{"formula": "monoclinic InBNP", "sg": "C2/m", "xc": "r2SCAN+rVV10", "hole effective mass (harmonic mean over directions) [mₑ]": 0.417, "Hill shear modulus [GPa]": 39.94, "modulus of elasticity (Hill average) [GPa]": 106.2, "Voigt-Reuss-Hill Poisson ratio ν_VRH": 0.329}
{"formula": "trigonal AlSnTe3", "sg": "P-31m", "xc": "PBEsol+D3", "hole effective mass (harmonic mean over directions) [mₑ]": 0.481}
{"formula": "rhombohedral KNbO3", "sg": "R3m", "case": "-1.5% biaxial strain in the (11-20) plane", "xc": "r2SCAN meta-GGA", "remark": "doubtful", "hole effective mass (harmonic mean over directions) [mₑ]": 1.538}
{"formula": "triclinic SnC2N2Se2", "sg": "P-1", "xc": "DFT-LDA", "hole effective mass (harmonic mean over directions) [mₑ]": 0.651}
{"formula": "AgCdSbS4", "sg": "I-4", "xc": "EV93", "hole effective mass (harmonic mean over directions) [mₑ]": 1.179}
{"formula": "triclinic C32H34N2O2S2", "sg": "P-1", "case": "at 4.5 GPa", "xc": "rVV10", "remark": "doubtful: the cell isn't fully relaxed", "hole effective mass (harmonic mean over directions) [mₑ]": 5.680}
{"formula": "monoclinic NaIn2Br3", "sg": "C2/c", "case": "C2 order with 56% unlike pairs", "xc": "DFT (PBEsol)", "remark": "doubtful: it relaxed to a cell whose proportions differ from the given one's by over 8%", "hole effective mass (harmonic mean over directions) [mₑ]": 0.466, "Hill shear modulus [GPa]": 6.30, "modulus of elasticity (Hill average) [GPa]": 16.81, "frequency of the highest optical mode at Γ in the computed cell [cm-1]": 132.5, "relative energy vs. Immm ordering [meV per atom]": 2.287, "Voigt-Reuss-Hill Poisson ratio ν_VRH": 0.335}
{"formula": "NbAsO5", "sg": "P4/nmm", "xc": "MS1", "remark": "doubtful", "hole effective mass (harmonic mean over directions) [mₑ]": 2.341}
{"formula": "rhombohedral Si3H12AlN", "sg": "R3m", "xc": "DFT-LDA", "remark": "doubtful", "hole effective mass (harmonic mean over directions) [mₑ]": 2.061}
{"formula": "Cd4SSe3", "sg": "Pmm2", "xc": "r2SCAN+rVV10", "hole effective mass (harmonic mean over directions) [mₑ]": 0.273}
{"formula": "tetragonal LaKF4", "sg": "P4/mmm", "xc": "r2SCAN meta-GGA", "remark": "doubtful", "hole effective mass (harmonic mean over directions) [mₑ]": 2.746}
{"formula": "rhombohedral InGaMgS4", "sg": "R3m", "xc": "DFT (PBEsol)", "hole effective mass (harmonic mean over directions) [mₑ]": 1.093, "Hill shear modulus [GPa]": 15.32, "modulus of elasticity (Hill average) [GPa]": 42.90, "elastic stiffness constant C11 [GPa]": 89.86, "elastic stiffness constant C12 [GPa]": 64.21}
{"formula": "orthorhombic Lu2TaN3O", "sg": "Immm", "xc": "BEEF-vdW", "hole effective mass (harmonic mean over directions) [mₑ]": 0.272}
{"formula": "monoclinic C6H4Br2S", "sg": "P21/c", "case": "at 1 GPa", "xc": "rVV10", "hole effective mass (harmonic mean over directions) [mₑ]": 2.150}
{"formula": "rhombohedral MnInAsSe", "sg": "R3m", "xc": "r2SCAN meta-GGA", "remark": "not the ground state", "hole effective mass (harmonic mean over directions) [mₑ]": 0.127, "Hill shear modulus [GPa]": 21.30, "modulus of elasticity (Hill average) [GPa]": 56.65, "elastic stiffness constant C11 [GPa]": 94.35, "elastic stiffness constant C12 [GPa]": 43.18, "elastic stiffness constant C13 [GPa]": 34.41}
{"formula": "rhombohedral Ba3Nb2O8", "sg": "R-3m", "case": "on the lattice of Sr3Nb2O8", "xc": "r2SCAN meta-GGA", "hole effective mass (harmonic mean over directions) [mₑ]": 1.281}